Computed values

formula & symmetry & system & measured & functional & remark & result \\
\hline
HfNbN2 & P-3m1 & (11-20) surface, 4.5 Å film & - & DFT-PBE & - & workfunction 3.41 eV \\
magnesium silicon nitride & R-3m & Li dopant on a Mg site (LiMg), 1 in 7 & - & DFT-r2SCAN & - & substitution energy 1.69 eV \\
YIn$_3$ & - & film with its surfaces parallel to the (111) planes, about 11 Å thick, with Pb for the outermost In & - & DFT-PBE & - & workfunction 3.68 eV \\
Cs$_2$SnBr$_3$I$_3$ & Fmm2 & - & Cs2SnBr3I3 (cubic, Fm-3m): band gap 1.43 eV & PBEsol+D3(BJ) & - & calculated E$_{gap}$ 0.28 eV \\
VS$_2$O$_8$ & R3 & neutral O monovacancy ($\mathrm{v_{O}}$) (site 3 of 8), 33-atom cell, from the pure elements & - & r²SCAN+D3(BJ) & doubtful: it includes the strain energy of another functional's geometry & E$_{form}$ 2.27 eV \\
Ti2RuOs & Fm-3m & - & - & DFT-PBE & doubtful: it includes the strain energy of another functional's geometry & alloy formation enthalpy from the Pm-3m parent compounds TiOs and TiRu -3.105 meV/atom \\
MnFe$_2$Ni$_9$ & P4/mmm & Li dopant on a Ni site (LiNi) (site 4 of 4), 11.1% Li & - & DFT-PBEsol & - & density of states N(E) averaged over approximately E$_F$ ± 0.4 eV 0.827 states/eV per atom; spin polarization around the Fermi energy -33.94 %; net spin magnetic moment per cell 13.42 Bohr magnetons; maximum spin magnetic moment on a single atom 3.259 Bohr magnetons \\
W2MoReS8 & Pmm2 & neutral W vacancy (site 2 of 2), 24-atom cell, from the pure elements & - & rev-vdW-DF2 & doubtful: it includes the strain energy of another functional's geometry & E$_{form}$ 5.72 eV \\
Bi5SbTe3Se6 & - & sheet & - & DFT (LDA) & doubtful & E$_{vac}$ − E$_{VBM}$ 5.56 eV \\
ordered Si$_{0.25}$Ge$_{0.75}$ & Cmcm & - & - & DFT-PBE & - & formation enthalpy 0.02 eV per atom \\
HfO2 & Pca21 & (100) surface, 7.8 Å film & - & HSE06@PBE & - & E$_{vac}$ − E$_{VBM}$ 8.44 eV \\
tungsten(IV) telluride & - & Mo dopant on a W site (MoW) in a sheet, 1 in 12 & - & HSEsol & - & CBM depth below vacuum 3.63 eV \\
(10-10) wurtzite indium monoantimonide surface & - & 16.2 Å film & - & PET-MAD-S 1.6 (machine-learned potential) & - & surface energy per unit area 0.40 J m-2 \\
CoCuSi4 & R-3m & - & - & MACE-MPA-0 (machine-learned potential) & - & bulk modulus B 136 GPa \\
Zr$_8$CN$_7$ & P-1 & neutral Zr monovacancy (VZr) (site 4 of 4), 32-atom cell & - & DFT-PBE & - & density of states N(E) averaged over approximately E$_F$ ± 0.4 eV 0.275 states/eV per atom \\
HfTa$_2$Nb$_2$C$_5$ & Cm & N dopant on a C site (NC) (next to 3 Nb and 3 Ta), 1 in 15 & - & revPBE & doubtful: it includes the strain energy of another functional's geometry & substitution energy -0.93 eV \\